Within HSE06+D3, Se1 Te2 in R3m, No. 160 (+2.4% (0001) biaxial strain, out-of-plane dimension fixed) is found to have a computed band gap of 0.6 eV.

Within LDA, Ba1 Cu1 La1 Mg2 in P4/mmm, No. 123 is found to have a computed band gap of 0.0 eV.